First-principles data

[DFT-PBEsol] ordered Ge1.5Si1.5N4 [No. 6], neutral Ge_Si (site 1 of 3), 28-atom cell: calculated widest gap near the Fermi level = 3.232 eV, calculated gap between filled and empty levels = 3.232 eV
[DFT-PBE] alpha-WSi2, neutral Va_W, under -0.5% of biaxial strain in the (001) plane, 27-atom cell: density of states within about 0.4 eV of the Fermi level = 0.168 states/eV per atom
[rigid-ion Morse (force field)] Li2SiO3 [No. 36], (110) slab, 9.3 Å film: surface energy = 0.99 J/m²
[DFT-PBEsol] MoP [P-6m2], (11-20) surface, 6.4 Å film: surface energy = 2.67 J/m²
[DFT-PBEsol] Ru2NiCu [No. 166], (11-20) slab, 5.2 Å film: work function = 4.62 eV
[RPBE] L10 NiFe [P4/mmm], (110) surface, 7.0 Å film (remark: doubtful: it includes the strain energy of another functional's geometry): surface energy = 2.44 J/m²
[WC] CoCuSi2 [Pmc21], (010) surface, 5.7 Å film: density of states within about 0.2 eV of the Fermi level = 0.630 states/eV per atom
[DFT-PBEsol] Si3C2Ge [I-4m2], (100) surface, 6.5 Å film: density of states within about 0.2 eV of the Fermi level = 0.197 states/eV per atom